{"compound": "SiH4 on unpassivated IrO2(110)", "system": "0.83 intact molecules per nm²", "method": "r²SCAN+rVV10", "remark": "the thin slab distorts; at best metastable, as a reacted form is lower in r2SCAN+rVV10", "net charge of the adsorbed species by Bader partitioning [e]": 0.36, "work function change upon adsorption [eV]": -0.30}
{"compound": "RuF3 on Al-terminated RuAl(100) with a preadsorbed CH3 density of 5.6 × 10¹⁴ cm⁻²", "system": "surface cell area 1.07 nm²", "method": "rev-vdW-DF2", "remark": "the layer rearranges into a higher form than its reference, and a lower one may exist", "net charge of the adsorbed species by Bader analysis [e]": -2.29, "adsorption-induced work function change [eV]": 0.13, "wavenumber of the stiffest harmonic adsorbate mode [cm^-1]": 480}
{"compound": "SiHI adsorbed on Si-terminated TaSi2(10-12)", "method": "rev-vdW-DF2", "net charge of the adsorbed species by Bader analysis [e]": -0.44, "ΔΦ upon adsorption (1 adsorbate per 1.53 nm²) [eV]": 0.03, "wavenumber of the stiffest harmonic adsorbate mode [cm^-1]": 1451}
{"compound": "AlHCp adsorbed on Al-terminated γ-TiAl(110)", "method": "rev-vdW-DF2", "net charge of the adsorbed species by Bader analysis [e]": -0.80, "ΔΦ upon adsorption (1 adsorbate per 1.37 nm²) [eV]": -0.28, "wavenumber of the stiffest harmonic adsorbate mode [cm^-1]": 3135}
{"compound": "SiMe3(OMe) adsorbed on β-Si3N4(0001) with 6.0 F and 6.0 NH per nm²", "system": "0.67 intact molecules per nm²", "method": "r²SCAN+rVV10", "net charge of the adsorbed species by Bader partitioning [e]": 0.04, "change in vacuum level on adsorption [eV]": -0.33}
{"compound": "SiH2N(C(CH3)(NCH3))(CH3) surface species on (100)-oriented, Ni-terminated delta-Ni2Si (axes chosen so that b < a < c)", "method": "rev-vdW-DF2", "net charge of the adsorbed species by Bader analysis [e]": -0.05, "ΔΦ upon adsorption (1 adsorbate per 1.05 nm²) [eV]": -1.40, "wavenumber of the stiffest harmonic adsorbate mode [cm^-1]": 3078}
{"compound": "Si(nPr)Cl3 adsorbed on TiN(111), with a full layer of O in the places of the next N", "system": "1.08 intact molecules per nm²", "method": "r²SCAN+rVV10", "remark": "an idealized termination", "net charge of the adsorbed species by Bader partitioning [e]": 0.02, "work function change upon adsorption [eV]": 0.18}
{"compound": "(CH3)3CNH* on the N-terminated ε-TaN(10-11) surface", "method": "rev-vdW-DF2", "net charge of the adsorbed species by Bader analysis [e]": -0.53, "ΔΦ upon adsorption (1 adsorbate per 1.12 nm²) [eV]": -0.49, "wavenumber of the stiffest harmonic adsorbate mode [cm^-1]": 3312}
{"compound": "additional CO on Ir(111) already covered with 3.9 CO/nm²", "system": "surface cell area 1.03 nm²", "method": "rev-vdW-DF2", "net charge of the adsorbed species by Bader analysis [e]": -0.12, "adsorption-induced work function change [eV]": 0.07, "wavenumber of the stiffest harmonic adsorbate mode [cm^-1]": 2000}
{"compound": "H2O adsorbed on GaAs(100)-(2×2), ending in As-S pairs", "system": "0.78 intact molecules per nm²", "method": "r²SCAN+rVV10", "net charge of the adsorbed species by Bader partitioning [e]": -0.02, "change in vacuum level on adsorption [eV]": -0.34}
{"compound": "Ru(CH3C(O)CHC(CH2)O)(acac)(CO)2 adsorbed on Ru(0001)", "system": "acac: acetylacetonate", "method": "rev-vdW-DF2", "net charge of the adsorbed species by Bader analysis [e]": -1.55, "ΔΦ upon adsorption (1 adsorbate per 1.59 nm²) [eV]": -0.81, "wavenumber of the stiffest harmonic adsorbate mode [cm^-1]": 3133}
{"compound": "Ti(NMe2)4 adsorbed on hydroxylated anatase TiO2(001), with 4.7 terminal OH per nm²", "system": "0.78 intact molecules per nm²", "method": "r²SCAN+rVV10", "remark": "the real surface's reconstruction is left out; at best metastable, as a reacted form is lower in r2SCAN+rVV10", "net charge of the adsorbed species by Bader partitioning [e]": 0.30, "change in vacuum level on adsorption [eV]": -1.36}
{"compound": "MoO2(acac)2 adsorbed on Mo(110) precovered with 11.4 Si per nm²", "system": "1.75 nm² cell, acac: acetylacetonate", "method": "rev-vdW-DF2", "net charge of the adsorbed species by Bader analysis [e]": -1.58, "adsorption-induced work function change [eV]": -1.36, "wavenumber of the stiffest harmonic adsorbate mode [cm^-1]": 3114}
{"compound": "Zr(NEtMe)4 adsorbed on a free sheet of graphene", "system": "coverage 0.77 per nm², intact", "method": "r²SCAN+rVV10", "net charge of the adsorbed species by Bader partitioning [e]": 0.01, "work function change upon adsorption [eV]": -0.14}
{"compound": "W((CH3)3CN) adsorbed on Si-terminated tetragonal WSi2(112)", "method": "rev-vdW-DF2", "net charge of the adsorbed species by Bader analysis [e]": 0.26, "ΔΦ upon adsorption (1 adsorbate per 1.24 nm²) [eV]": -0.36, "wavenumber of the stiffest harmonic adsorbate mode [cm^-1]": 3021}
{"compound": "Mo(NH3)Cl adsorbed on Mo/N-terminated β-Mo2N(001)", "method": "rev-vdW-DF2", "net charge of the adsorbed species by Bader analysis [e]": -0.10, "ΔΦ upon adsorption (1 adsorbate per 1.08 nm²) [eV]": -0.89, "wavenumber of the stiffest harmonic adsorbate mode [cm^-1]": 3444}
{"compound": "NO on amorphous Al2O3 with 7.2 OH/nm²", "system": "0.90 intact molecules per nm²", "method": "r²SCAN+rVV10", "remark": "one small patch, and a learned potential made the glass; the surface is metastable, as it has a lower form", "net charge of the adsorbed species by Bader partitioning [e]": -0.04, "change in vacuum level on adsorption [eV]": -0.19, "absolute value of the Hirshfeld magnetic moment on the adsorbate [μ_B]": 0.93}
{"compound": "SiCl4 + bare siloxane-terminated α-quartz SiO2(0001) system", "system": "0.70 intact molecules per nm²", "method": "r²SCAN+rVV10", "net charge of the adsorbed species by Bader partitioning [e]": 0.01, "change in vacuum level on adsorption [eV]": 0.00}
{"compound": "Rh(111) with adsorbed Rh(CO)3", "method": "rev-vdW-DF2", "net charge of the adsorbed species by Bader analysis [e]": -0.52, "ΔΦ upon adsorption (1 adsorbate per 1.01 nm²) [eV]": 0.31, "wavenumber of the stiffest harmonic adsorbate mode [cm^-1]": 1818}
{"compound": "acetic acid adsorbed on bare GaN(10-10)", "system": "coverage 1.01 per nm², intact", "method": "r²SCAN+rVV10", "remark": "at best metastable, as a reacted form is lower in r2SCAN+rVV10", "net charge of the adsorbed species by Bader partitioning [e]": -0.36, "change in vacuum level on adsorption [eV]": 0.56}
{"compound": "HCl on Si-terminated tetragonal MoSi2(112) in the presence of preadsorbed nitrogen (9.7 × 10¹⁴ atoms/cm²)", "system": "surface cell area 1.24 nm²", "method": "rev-vdW-DF2", "remark": "the surface itself rearranges; an adsorbed state may be short-lived; only a state on top of the layer, and a chemisorbed one may have been missed; the layer has a lower arrangement that the search missed; may include a further rebuilding of the surface", "net charge of the adsorbed species by Bader analysis [e]": -0.08, "adsorption-induced work function change [eV]": 0.43, "wavenumber of the stiffest harmonic adsorbate mode [cm^-1]": 1932}
{"compound": "1,3-dimethylimidazol-2-ylidene adsorbed on bare Co(0001)", "system": "1.19 intact molecules per nm²", "method": "r²SCAN+rVV10", "net charge of the adsorbed species by Bader partitioning [e]": 0.04, "work function change upon adsorption [eV]": -2.05, "absolute value of the Hirshfeld magnetic moment on the adsorbate [μ_B]": 0.12}
{"compound": "acetic acid adsorbed on fluorinated β-Ga2O3(010), with 2.9 terminal F and 8.7 bridging F per nm²", "system": "0.73 intact molecules per nm²", "method": "r²SCAN+rVV10", "remark": "the surface is metastable, as it has a lower form", "net charge of the adsorbed species by Bader partitioning [e]": 0.10, "change in vacuum level on adsorption [eV]": -0.83}
{"compound": "cyclo[C(CH3)(SiH)CHCHCHCH] adsorbed on Sc/Si-terminated ScSi(010) (axes c < a < b)", "method": "rev-vdW-DF2", "remark": "the program warned about an electronic state", "net charge of the adsorbed species by Bader analysis [e]": -0.95, "ΔΦ upon adsorption (1 adsorbate per 1.16 nm²) [eV]": 0.15, "wavenumber of the stiffest harmonic adsorbate mode [cm^-1]": 3099}